1. Mg2TeSe in No. 160: HSE06 calculated least direct gap 2.63 eV, calculated band gap with spin-orbit coupling 2.34 eV
2. Sc2SrTe4 in No. 62: r2SCAN calculated least direct gap 0.76 eV
3. ditellurium pentoxide in No. 4: HSE06 calculated least direct gap 3.37 eV, calculated band gap with spin-orbit coupling 3.16 eV
4. Ga2Si2O7 in No. 2, spin polarization neglected: r2SCAN calculated least direct gap 4.81 eV